Computed values

Fm-3m NaI (100)/Fm-3m SrSe (100) interface
functional: r2SCAN+rVV10
ideal work of separation: 0.617 J m⁻²
smallest cross-interface atomic separation: 3.00 Å
interface dipole (ID): 0.349 eV